Calculated properties

| Crystal | Symmetry | Functional | Result |
|---|---|---|---|
| K3O2Pd | Pnma | DFT-r2SCAN | largest atomic moment 0.45 μB; magnetisation 0.00 T; lead of parallel spins over the best other order -43 meV per magnetic atom |
| C3Sb4 | P-3m1 | r2SCAN+rVV10 | net moment 0.00 μB/atom |
| Fe9P | P63/mmc | DFT-r2SCAN | energy of formation -0.06 eV/atom |
| BaF5Ru | P21/c | DFT-r2SCAN | bulk modulus 57 GPa |